{"compound": "formation of CH3CC* and an adsorbed hydrogen atom from CH3CCH* on silicon-terminated C49-type TiSi2(021) (Miller indices for a < c < b)", "method": "rev-vdW-DF2", "remark": "this method missed its lab check", "intrinsic activation energy of the surface step, from the adsorbed reactant [eV]": 0.46, "saddle-point energy with respect to the gaseous reactant [eV]": -1.78}
{"compound": "Si dangling bond backed by two C and one N near the nitrided SiO2/4H-SiC(11-20) interface", "system": "0.6 Å into the 4H-SiC from interface 1, total charge 0, reaction: Si• + HF → Si-F + H", "method": "LC-ωPBE", "remark": "one path at one site in one model; not checked against measurements", "energy of the initial state with respect to the neutral dangling bond plus free HF [eV]": 0.12, "transition-state energy relative to the isolated neutral dangling bond and gas-phase HF [eV]": 0.92, "energy of the separated products relative to the separated reactants [eV]": -0.77}
{"compound": "InGaZnO4 (amorphous)", "system": "O atom (bonded to 2 In and 1 Zn; 2.89 Å from the defect) at an O vacancy (charge +2; the missing O was bonded to 1 In, 1 Ga and 2 Zn; nearest metals Zn at 1.9 Å, Ga at 2.1 Å, Zn at 2.5 Å, In at 3.0 Å and Ga at 3.1 Å)", "method": "LAK on r²SCAN geometries", "remark": "such values missed their lab check; a learned potential made the glass", "C_Q(¹⁷O) [MHz]": 4.36}
{"compound": "polar o-Hf0.5Zr0.5O2 with 6.25% of the cations replaced by Al and 1.56% of the O sites left vacant as compensation", "system": "coherent with the (001) plane of the polar phase at -1% biaxial strain, in its own most stable orientation, one SQS supercell (Hf15Zr15Al2O63)", "method": "LDA", "remark": "not checked against measurements", "pseudocubic short-axis length [Å]": 4.928, "intermediate pseudocubic lattice constant [Å]": 5.036, "length of the longest pseudocubic cell edge [Å]": 5.127}
{"compound": "subsurface interstitial B under the Ru/Si-terminated CsCl-type RuSi(110) surface", "system": "B coverage of 1.4 atoms/nm², most favorable site at most 2.15 Å beneath the surface", "method": "r²SCAN+rVV10 on rescaled rev-vdW-DF2 geometries", "remark": "the same calculation in rev-vdW-DF2 missed its lab check on pure metals; a host atom moved far off its site", "energy of absorption per B atom from BH3 gas with release of 3/2 H2 gas (negative if exothermic) [eV]": 0.25, "energy relative to adsorbed B [eV]": 0.19}
{"compound": "an isolated pair of neutral Al and Tc atoms", "system": "lowest electronic state found, relative to the separate atoms", "method": "scalar-relativistic MP2", "remark": "not checked against measurements", "V(r = 0.6 Å) [eV]": 606.0, "V(r = 0.7 Å) [eV]": 370.8, "V(r = 0.8 Å) [eV]": 237.3, "V(r = 0.9 Å) [eV]": 152.7, "V(r = 1 Å) [eV]": 97.64, "V(r = 1.1 Å) [eV]": 62.06}
{"compound": "the gas-phase dissociative ionization e⁻ + LaCl2(OiPr) → LaCl(OiPr) + Cl⁺ + 2 e⁻", "method": "ωB97M-V//ωB97X-D3(BJ)", "remark": "not checked against measurements", "thermochemical reaction threshold ΔE(0 K) [eV]": 18.37}
{"compound": "process SnBrI2(g) + e⁻ → SnI2⁺(g, rearranged) + Br(g) + 2e⁻", "method": "ωB97M-V//ωB97X-D3(BJ)", "remark": "not checked against measurements", "thermochemical reaction threshold ΔE(0 K) [eV]": 10.29}